| Compound | System | Method | Shortest bond from adsorbate Ge to surface Rh [Å] |
|---|---|---|---|
| GeH$_{4}$(ads) on clean Rh(111) | coverage 1.01 per nm², reacted: split into GeH (on Rh) and 3 × H (on Rh), 3 Ge-H bonds opened | RPBE | 2.40 |